Computed values

crystal & system & functional & remark & result \\
\hline
180°-twisted SnS$_2$ bilayer with AbC AcB stacking & under a vertical pressure of 2 GPa, sites lettered from the bottom, anions in capitals & r2SCAN+rVV10 & not checked against measurements & valence band edge vs. the vacuum level above the top surface (at 0.45 of the way along Γ→K) -7.028 eV; proportion of the valence-band-edge state localised in layer 1 from the bottom 49 %; proportion of the valence-band-edge state localised in layer 2 from the bottom 51 %; CB edge position (M point) vs. top vacuum level -5.243 eV; projected weight of the lowest-energy conduction band state on layer 1 from the bottom 33 %; projected weight of the lowest-energy conduction band state on layer 2 from the bottom 67 % \\
α-Al$_2$O$_3$ & $\mathrm{C_{Al}}$-$\mathrm{V_{Al}}$ complex, charge +3, spin 5/2, about C1 symmetry, nucleus: C with 3 O at 1.28 to 1.29 Å, part of the defect, 6.48 Å from the atom with the most spin & HSE06 & - & A(¹³C) principal value (smallest in magnitude) -0.10 MHz; intermediate-magnitude principal value of the ¹³C hyperfine tensor -0.29 MHz; A(¹³C) principal value (largest in magnitude) 0.42 MHz; core spin-polarisation contribution to the ¹³C Fermi contact term 0.00 MHz \\
O atom loss from gaseous PO(OH)$_2$ to form P(OH)$_2$ & - & ωB97M-V//ωB97X-D3(BJ) & not checked against measurements & energy required to break the bond at T = 0 K 5.33 eV \\
rs-AlN with 8.33 cation% Ca and 4.17 cation% Ta & stress-free, one quasi-random Al42Ca4Ta2N48 cell & r2SCAN+rVV10 & not checked against measurements & a lattice parameter 4.139 angstrom \\